an SnS-type monolayer of SiS, uniform polarization reversal at fixed lattice
functional: r2SCAN meta-GGA
remark: not checked against measurements; the gap closes away from the polar form, so it's sensitive to the k-mesh
energy barrier ΔE for ferroelectric switching: 991.65 meV per 4-atom cell

SnGeSSe in SnS-type monolayer form, Ge and S up, Sn and Se down, homogeneous polarization reversal with the lattice held fixed
functional: r²SCAN+rVV10
remark: not checked against measurements
energy barrier ΔE for ferroelectric switching: 514.83 meV per 4-atom cell